DFT results

With PBE, we obtain for Pb5Ge7 [P3] a DOS near E_F (about ±0.4 eV) of 0.292 states/eV per atom. Calculations on GaB5N3Sb3 [P-6m2] with optB88-vdW yield a DOS near E_F (about ±0.4 eV) of 0.219 states/eV per atom. Calculations on SnSi5C2Ge4 [Cm] (+2.4% uniaxial strain along [100]) with GFN1-xTB (tight binding) yield a DOS near E_F (about ±0.4 eV) of 0.101 states/eV per atom, a strain-induced change in total energy of 3.001 meV per atom and a uniaxial stress (tension positive) of 2.097 GPa. With SCAN, we obtain for Ti3VO8 [C2/m] (remark: doubtful) a DOS near E_F (about ±0.4 eV) of 0.268 states/eV per atom and a near-E_F spin polarization of 98.96 %. With PBEsol, we obtain for Mn3Ni2Si [Fd-3m] (+1.5% biaxial strain in the (001) plane, other dimensions held) a DOS near E_F (about ±0.4 eV) of 0.711 states/eV per atom, a near-E_F spin polarization of -23.98 %, a largest local magnetic moment (spin contribution) of 3.308 Bohr magnetons, a strain-induced change in total energy of 5.821 meV per atom and an average in-plane stress (tensile positive) of 5.247 GPa. Calculations on Sn7Ge2Si7 [P3m1] with PBEsol yield a DOS near E_F (about ±0.4 eV) of 0.173 states/eV per atom. Calculations on W6ZnSiSe6 [P-6] (at 3 GPa) with PBE yield a DOS near E_F (about ±0.4 eV) of 0.304 states/eV per atom. With PBEsol, we obtain for Li2VSe2 [P-4m2] (spins alternating (100) planes) a DOS near E_F (about ±0.4 eV) of 0.508 states/eV per atom, a largest local magnetic moment (spin contribution) of 2.247 Bohr magnetons and an energy relative to the ferromagnetically initialized configuration of 60.95 meV per V atom. With PBEsol, we obtain for Ta3Si3CGe5 [P3m1] a DOS near E_F (about ±0.4 eV) of 0.679 states/eV per atom. With r2SCAN, we obtain for MgTi4O8 [R-3m] a DOS near E_F (about ±0.4 eV) of 0.321 states/eV per atom. Calculations on LiNbP3O10H [C2] with PBE (remark: doubtful) yield a DOS near E_F (about ±0.4 eV) of 0.445 states/eV per atom. Calculations on Tl6Sb5Bi [P-4m2] (on the lattice of In6Sb5Bi) with r2SCAN (remark: doubtful) yield a DOS near E_F (about ±0.4 eV) of 0.121 states/eV per atom. Calculations on C14 NbMn2 with PBE yield a DOS near E_F (about ±0.4 eV) of 1.434 states/eV per atom. Calculations on Cu4Cd4AsP3 [P-43m] with PBE yield a DOS near E_F (about ±0.4 eV) of 0.101 states/eV per atom. With PBE, we obtain for Ti4CN3 [Pmmm] (at 12 GPa) a DOS near E_F (about ±0.4 eV) of 0.345 states/eV per atom. Calculations on Al3B5N4As4 [Cm] with optB88-vdW (remark: doubtful: the average over energy may be far from the value at the Fermi level itself, and can even change the other way) yield a DOS near E_F (about ±0.4 eV) of 0.134 states/eV per atom.